{"formula": "strontium thioaluminate", "sg": "No. 97", "xc": "PET-OMat-S (machine-learned potential)", "C44 [GPa]": 21.15, "Poisson's ratio ν_H in the Hill approximation": 0.253, "v_L (polycrystal) [km s⁻¹]": 4.934, "v_t (polycrystal) [km s⁻¹]": 2.838, "elastic-constant Debye temperature T_D [K]": 325.1}
{"formula": "Sc2ZrCo3", "sg": "No. 123", "xc": "MACE-MPA-0 (machine-learned potential)", "C44 [GPa]": 46.29, "Poisson's ratio ν_H in the Hill approximation": 0.300, "v_L (polycrystal) [km s⁻¹]": 5.537, "v_t (polycrystal) [km s⁻¹]": 2.957, "elastic-constant Debye temperature T_D [K]": 393.1}
{"formula": "Ti4C3Bi", "sg": "No. 194", "xc": "GFN1-xTB (tight binding)", "C44 [GPa]": 42.10, "Poisson's ratio ν_H in the Hill approximation": 0.336}
{"formula": "Al4NPAs2", "sg": "No. 121", "xc": "PET-MAD-S 1.6 (machine-learned potential)", "C44 [GPa]": 73.54, "highest zone-center phonon frequency of the computed cell [cm^-1]": 557.4, "Poisson's ratio ν_H in the Hill approximation": 0.257, "H_V (empirical estimate) [GPa]": 8.416, "v_L (polycrystal) [km s⁻¹]": 7.062, "v_t (polycrystal) [km s⁻¹]": 4.041}
{"formula": "CsRb2Ag3Sb2", "sg": "R-3m", "xc": "PET-MAD-S 1.6 (machine-learned potential)", "C44 [GPa]": 11.45, "highest zone-center phonon frequency of the computed cell [cm^-1]": 194.9, "Poisson's ratio ν_H in the Hill approximation": 0.301, "v_L (polycrystal) [km s⁻¹]": 2.370, "v_t (polycrystal) [km s⁻¹]": 1.265, "elastic-constant Debye temperature T_D [K]": 128.7}
{"formula": "Ta4FeRh", "sg": "No. 124", "xc": "SevenNet-0 (machine-learned potential)", "C44 [GPa]": 40.86, "Poisson's ratio ν_H in the Hill approximation": 0.423, "v_L (polycrystal) [km s⁻¹]": 4.349, "v_t (polycrystal) [km s⁻¹]": 1.591, "elastic-constant Debye temperature T_D [K]": 211.7}
{"formula": "Hg2Zn3Se2Te3", "sg": "No. 160", "xc": "Stillinger-Weber (force field)", "C44 [GPa]": 19.82, "Poisson's ratio ν_H in the Hill approximation": 0.328, "v_L (polycrystal) [km s⁻¹]": 3.465, "v_t (polycrystal) [km s⁻¹]": 1.752, "elastic-constant Debye temperature T_D [K]": 192.0}
{"formula": "InSn2Te4", "sg": "No. 122", "xc": "PET-OMat-S (machine-learned potential)", "C44 [GPa]": 8.85, "Poisson's ratio ν_H in the Hill approximation": 0.296, "v_L (polycrystal) [km s⁻¹]": 2.602, "v_t (polycrystal) [km s⁻¹]": 1.401, "elastic-constant Debye temperature T_D [K]": 141.2}
{"formula": "CdSn4Te5", "sg": "No. 79", "xc": "PET-OMAD-S (machine-learned potential)", "C44 [GPa]": 10.33, "Poisson's ratio ν_H in the Hill approximation": 0.295, "v_L (polycrystal) [km s⁻¹]": 3.204, "v_t (polycrystal) [km s⁻¹]": 1.728, "elastic-constant Debye temperature T_D [K]": 184.7}
{"formula": "Be2SnSiAs4", "sg": "No. 82", "xc": "PET-MAD-S 1.6 (machine-learned potential)", "C44 [GPa]": 61.48, "Poisson's ratio ν_H in the Hill approximation": 0.216, "v_L (polycrystal) [km s⁻¹]": 5.372, "v_t (polycrystal) [km s⁻¹]": 3.232, "elastic-constant Debye temperature T_D [K]": 388.4}
{"formula": "Cs2GeBr5I", "sg": "No. 107", "xc": "PET-OMat-S (machine-learned potential)", "C44 [GPa]": 4.04, "highest zone-center phonon frequency of the computed cell [cm^-1]": 198.9, "Poisson's ratio ν_H in the Hill approximation": 0.302, "v_L (polycrystal) [km s⁻¹]": 1.766, "v_t (polycrystal) [km s⁻¹]": 0.941, "elastic-constant Debye temperature T_D [K]": 91.74}
{"formula": "HP3-silicon(IV) sulfide", "xc": "WC", "C44 [GPa]": 36.87, "Poisson's ratio ν_H in the Hill approximation": 0.210, "v_L (polycrystal) [km s⁻¹]": 4.800, "v_t (polycrystal) [km s⁻¹]": 2.908, "elastic-constant Debye temperature T_D [K]": 343.9}